RuRh7 (Fm-3m), on the lattice of RuPt7 by HSE => calculated band gap 0.00 eV
TaGa2SbO8 (Cmmm, No. 65) by vdW-DF3-opt1 => calculated band gap 1.67 eV
Zn4S3Se (P-4m2, No. 115), at 8 gigapascals by r2SCAN+D4+SOC => calculated band gap 2.75 eV
Hg3PbTeSe3 (Cm, No. 8) by r2SCANh => calculated band gap 1.54 eV
Ti2ZrC (P63/mmc) by HSE => calculated band gap 0.00 eV
CsRb2InCl4 (P2/m) by LDA => calculated band gap 3.15 eV
SrRaBr4 (R-3m, No. 166) by optB86b-vdW => calculated band gap 4.04 eV
MgIn2SeS3 (P1), +1.2% uniaxial strain along [100] by r2SCAN0+SOC => calculated band gap 3.63 eV
Ga2AgZr (P4/mmm, No. 123), (001) in-plane biaxial strain of -1.5% by MS2 => calculated band gap 0.00 eV
Er2SbO2 (I4/mmm), on the lattice of La2SbO2 by MS1 => calculated band gap 0.00 eV
Cu2Lu2Sr2Se3S3 (Cm, No. 8) by HSE => calculated band gap 2.10 eV
Na2GeMoN4 (I-4, No. 82) by r2SCAN+rVV10 => calculated band gap 2.04 eV